a 6-layer stack of BN in Ab Ca Ab Ca Ab Bc stacking (sites labeled bottom to top, uppercase for anions and lowercase for cations) was studied in rev-vdW-DF2 with spin-orbit coupling (remark: not checked against measurements), where its fraction of the VBM state localized on layer 6 from the bottom equals 0.00 %, its CBM energy at the M point referenced to the top-surface vacuum level equals -1.580 eV, its share of the CBM partial charge density in layer 1 from the bottom equals 0.00 %, its share of the CBM partial charge density in layer 2 from the bottom equals 0.00 %, its share of the CBM partial charge density in layer 3 from the bottom equals 7 % and its share of the CBM partial charge density in layer 4 from the bottom equals 20 %.

6-layer WS2 in the AbA–BcB–CaC–AbA–BcB–AbA stacking order (bottom to top) (sites labeled bottom to top, uppercase for anions and lowercase for cations) was studied in rev-vdW-DF2 with spin-orbit coupling (remark: not checked against measurements), where its fraction of the VBM state localized on layer 6 from the bottom equals 10 %, its conduction band edge Ec at 0.53 of the Γ–K distance from the zone center, relative to the vacuum level on the upper side equals -4.484 eV, its share of the CBM partial charge density in layer 1 from the bottom equals 32 %, its share of the CBM partial charge density in layer 2 from the bottom equals 39 %, its share of the CBM partial charge density in layer 3 from the bottom equals 21 % and its share of the CBM partial charge density in layer 4 from the bottom equals 7 %.